Task: estimate the HSE06+rVV10 on r²SCAN+rVV10 geometries result for Ni adatom on free-standing 1L 1H-MoSe2 with one top-face Se atom exchanged for O (remark: the same calculation in r2SCAN+rVV10 missed its lab check).
Answer: −ΔE_ads at the most stable site, relative to the free atom 1.97 eV and energy change from an adatom on the pristine sheet to the most stable site 0.01 eV

Q: What does r²SCAN + T-matrix and Boltzmann transport give for Pt on In's site in ZnInGaO4 (space group R3m) (ordered model, charge +1, no free-carrier scattering, 1e20 defects/cm³, averaged over directions) (remark: this method missed its lab check on dopants that give free carriers; the defect's scattering is probably a little low; the real, disordered material conducts heat much less well)?
A: The κph at 300 K for a 20 nm phonon-boundary scattering length is 5.38 W/(m·K), the κph at 300 K for a 100 nm phonon-boundary scattering length is 9.44 W/(m·K) and the κph at 300 K for a 1000 nm phonon-boundary scattering length is 15.9 W/(m·K).

Task: estimate the PBE0-D3(BJ) result for gaseous NiCl2(AsH3).
Answer: Ni-Cl internuclear separation (center-ligand) 2.111 angstrom, Ni-As internuclear separation (center-ligand) 2.432 angstrom, intrinsic atomic orbital charge on the central Ni 1.07 e and Bader charge of the central Ni atom 0.97 e

Q: What does DD-PBE0 on HSE06 geometries give for a boron–boron defect pair (B_C–B_Si) in 4H-silicon carbide (4H polytype, charge -1, spin 1/2, on the hexagonal site of Si and the quasi-cubic site of C, about Cs symmetry, nucleus: C with 1 B at 1.70 Å and 3 Si at 1.89 to 1.91 Å, 2.94 Å from the atom with the most spin)?
A: The isotropic HFCC for ¹³C is 9.81 MHz, the b(¹³C) (where A∥ = a + 2b) is 4.53 MHz and the integrated spin magnetization in the atom's Voronoi volume is 0.041 electrons.

Q: What does optB88-vdW//rev-vdW-DF2 give for the reaction Co(iPr-dad)2(g) + Al(CH3CH(CH2)CH3)3(g) → CoAl(s) + 8 CH3CCH(g) + 4 HCN(g) + 23/2 H2(g) (iPr-dad: 1,4-diisopropyl-1,4-diazabutadiene) (remark: this method missed its lab check, putting depositions too far uphill)?
A: The electronic contribution to the reaction energy is 26.11 eV, the free energy of reaction, ΔGr, at 200 °C and a partial pressure of 1 bar for each gas is 7.35 eV, the free energy of reaction, ΔGr, at 300 °C and a partial pressure of 1 bar for each gas is 4.15 eV and the free energy of reaction, ΔGr, at 400 °C and a partial pressure of 1 bar for each gas is 0.94 eV.

Task: estimate the harmonic transition-state theory on optB88-vdW//rev-vdW-DF2 result for *Al(CH3)ClI → *Al(CH3)Cl + *I on the Al/Sc-terminated Al3Sc(111) facet (remark: the same calculation in rev-vdW-DF2 missed its lab check on barriers).
Answer: base-10 logarithm of the forward reaction rate constant in s⁻¹ at 200 °C 12.0, base-10 logarithm of the forward reaction rate constant in s⁻¹ at 300 °C 12.1, base-10 logarithm of the forward reaction rate constant in s⁻¹ at 400 °C 12.2, log10(k_rev/s⁻¹) at 300 °C, per site at unit coverages 10.7 and log10 of the reactive sticking coefficient at 300 °C 0.0

Task: estimate the RPBE//rev-vdW-DF2 result for the reaction CH3* → CH2* + H* on Al-terminated RuAl(100) precovered with 5.6 CH3 per nm² (1.07 nm² cell) (remark: not checked against measurements; the layer rearranges into a higher form than its reference, and a lower one may exist).
Answer: reaction energy for separately adsorbed reactants and products 0.82 eV

Q: What does r2SCAN give for a free-standing 1.76 nm thick (111) film of Rh (space group Fm-3m) (8 atomic layers, with 8 F atoms/nm² adsorbed in an ordered layer on the top face, 300 K, current along [10-1]) (remark: not checked against measurements; for the clean film: the relaxation wasn't fully converged; for the clean film: magnetic here, unlike the bulk, perhaps spuriously; for the clean film: its moments are unsure; for the clean film: functionals differ widely on its moments)?
A: The ballistic conductance relative to the clean film along the same crystal direction is 0.879.

Task: estimate the a collision-limit estimate on ωB97M(2)//PBE0-D3(BJ) result for the gas-phase reaction SnMe3(OMe) → SnMe3 + OMe (remark: not checked against measurements).
Answer: log10 of the upper limit to the high-pressure-limit rate constant (s⁻¹) at 200 °C -20.0, log10 of the upper limit to the high-pressure-limit rate constant (s⁻¹) at 300 °C -13.3 and log10 of the upper limit to the high-pressure-limit rate constant (s⁻¹) at 400 °C -8.6

Q: What does rev-vdW-DF2 with HSE06 band edges give for substitutional tantalum on the cadmium site (Ta_Cd) in hexagonal cadmium selenide (μi = μi(pure element) for every species) (remark: an unsure finite-size correction; not checked against measurements)?
A: The defect formation enthalpy with the Fermi energy at midgap is 1.27 eV and the most stable charge state with the Fermi level at midgap is 3 e.

Q: What does r²SCAN+rVV10 give for the reaction Ru(tmm)(CO)3 → Ru(tmm)(CO)2* + CO (Ru(tmm)(CO)3 = tricarbonyl(trimethylenemethane)ruthenium) at a full inhibitor layer of (tert-butyl)(dimethylamino)dimethylsilane (bound by SiMe2(tBu)(NMe2) + H* → SiC6H15* + C2H7N; 2.1 per nm²), less one molecule per cell, on amorphous SiO2 with 4.1×10¹⁴ OH/cm² (1.45 nm² of surface per supercell) (remark: not checked against measurements; one patch of a glass that a learned potential made; the slab has a lower form)?
A: The transition-state energy referenced to the reactants at infinite separation is 1.15 eV, the reaction barrier from the adsorbed state is 1.81 eV, the ΔETS, inhibited minus uninhibited surface, each at its best site is 0.11 eV, the reaction energy before product desorption, relative to the separated reactants is 0.94 eV and the reaction energy from the separated reactants to the separated products is 1.14 eV.

Q: What does rev-vdW-DF2 give for gaseous Mo(C8H10)(CO)3 (C8H10 has SMILES Cc1cccc(C)c1) (from the crystal with space group P21/m, 2 formula units per primitive cell, hypothetical packing copied from the Cr analogue)?
A: The molecular dipole moment is 6.87 D, the lowest harmonic frequency ω_min is 15 1/cm and the average Mo–C bond length is 2.234 angstrom.

Task: estimate the rev-vdW-DF2 result for the reaction Rh(Cp)* + H* → Rh* + CpH* on Al/Rh-terminated RhAl(110) (remark: this method missed its lab check; the saddle has no imaginary mode on a rigid slab; the saddle is only one stage's, and another may be higher; DFT didn't follow the whole path).
Answer: activation energy relative to the separately adsorbed reactants 1.90 eV

Q: What does r2SCAN give for substitutional molybdenum on the gallium site (Mo_Ga) in wurtzite gallium nitride (q = +1, 2 unpaired spins)?
A: The d(Mo–N) for the 3 closest N atoms is 1.98 angstrom, the Mo–N bond-stretching force constant (3 nearest N neighbours) is 12.0 eV/Å², the distance between Mo and its 4th closest N neighbour is 2.02 angstrom and the k_stretch(Mo–N) for the 4th nearest N is 10.3 eV/Å².

Q: What does PBEsol + Boltzmann transport with a constant mean free path give for SrHg2Sn2 (space group C2/m) (r2SCAN-relaxed structure, b < c < a) (remark: not checked against measurements)?
A: The [ρ(B) − ρ(0)]/ρ(0) (orbital, B ⊥ J, mean of three axes, Bλ = 100 T nm) is 4.6 %, the [ρ(B) − ρ(0)]/ρ(0) (orbital, B ⊥ J, mean of three axes, Bλ = 1000 T nm) is 100 %, the orbital Δρ/ρ (B ∥ I, three-axis average, Bℓ = 100 T nm) is 2.2 % and the orbital Δρ/ρ (B ∥ I, three-axis average, Bℓ = 1000 T nm) is 32 %.

Q: What does LDA on r²SCAN+rVV10 geometries give for a freestanding ZnO thin film with (0001) orientation and 2 cation layers derived from the wurtzite structure (P63mc) (2×2 cell, with 1 × (O²⁻ added on the positive face and O²⁻ taken off on the negative face) per 36 Å² cell, faces named by its polarization as cut) (remark: not checked against measurements; the film left that phase as it relaxed, and what it became depends on the search; the phase may yet survive in DFT)?
A: The surface excess energy per unit area relative to the parent crystal, averaged over both sides is 0.789 J/m2, the total energy with respect to the bulk wurtzite structure (space group P63mc) is 445.2 meV per cation and the vacuum level of the positively polarized surface relative to the negatively polarized surface is 0.00 eV.

Task: estimate the rev-vdW-DF2 result for adsorbed CF4 on Co(0001).
Answer: ΔZPE_ads 0.02 eV, Bader net charge Q_ads -0.04 e, adsorption-induced work function change at a coverage of one adsorbate per 0.85 nm² -0.09 eV and maximum harmonic vibrational wavenumber of the adsorbate 1191 1/cm

Q: What does harmonic transition-state theory on r²SCAN+rVV10//rev-vdW-DF2 give for the Mo(CO)2* fragmentation step giving Mo(CO)* + CO* on an Mo(110) slab (remark: the same calculation in rev-vdW-DF2 missed its lab check on barriers; an earlier saddle may be higher; the saddle is mainly another motion than the bond's breaking)?
A: The base-10 logarithm of the forward reaction rate constant in s⁻¹ at 200 °C is 8.2, the base-10 logarithm of the forward reaction rate constant in s⁻¹ at 300 °C is 9.3, the base-10 logarithm of the forward reaction rate constant in s⁻¹ at 400 °C is 9.9 and the log10(k_rev/s⁻¹) at 300 °C, per site at unit coverages is 13.1.

Q: What does ωB97M-V//PBE0-D3(BJ) give for gaseous Ni(hfac)2 (hfac: hexafluoroacetylacetonato) (remark: a ground state's spin is unsure)?
A: The ground-state spin multiplicity (2S+1) is 3.

Q: What does r²SCAN+rVV10 give for an N atom (bonded to 2 C and Sn; one of 2 alike) of intact adsorbed Sn(NMe2)4 on bare Ru(0001) slab (surface concentration Γ = 0.99 nm⁻²) (remark: partly dissociated, with a bond stretched by over 18%; at best metastable, as a reacted form is lower)?
A: The d_min(N–C) is 1.44 angstrom, the maximum N–C bond length is 1.45 angstrom, the nitrogen–tin bond length is 2.07 angstrom and the height z (z = 0 at the top heavy atom of the adsorbate-free surface) is 3.8 angstrom.

Task: estimate the PBE0-D3(BJ)//ωB97X-D3(BJ) result for the gas-phase dissociative ionization e⁻ + ZnMe(NSi2H6) → Zn(NSi2H6)⁺ + CH3 + 2 e⁻ (remark: not checked against measurements).
Answer: thermochemical threshold Eth(0 K) 11.34 eV

Task: estimate the CCSD(T)//ωB97X-D3(BJ) result for the gas-phase dissociative electron attachment e⁻ + HfMeF3 → HfMeF2⁻ + F (remark: not checked against measurements).
Answer: thermochemical threshold Eth(0 K) 6.09 eV

Q: What does RPBE on r²SCAN+rVV10 geometries give for (001)-oriented polar orthorhombic Hf0.5Zr0.5O2 (space group Pca2_1) between short-circuited (110)-oriented tungsten electrodes (8 cation planes thick, ordered alloy, bcc W strained to fit the film, abrupt single-domain model, polarization counted from cubic fluorite, with 1/2 O added and 1/2 H added for each outermost cation at its top interface, at the top electrode) (remark: the same calculation in r2SCAN+rVV10 missed its lab check; includes any change in the interface's bonding)?
A: The switching-induced shift of the electron injection barrier (P away from minus toward the electrode) is 0.01 eV.

Task: estimate the r2SCAN result for Sn_Ga with added F near the a-Al2O3/a-InGaZnO4 interface (0.6 Å deep in a-InGaZnO4, measured from interface 1) (remark: one site in one model; one charge is only metastable; the glass itself may hold the carrier; includes a wider rearrangement of the stack; the same calculation in HSE06 missed its lab check).
Answer: thermodynamic transition level ε(+1/0) relative to the valence band maximum of amorphous InGaZnO4 -0.10 eV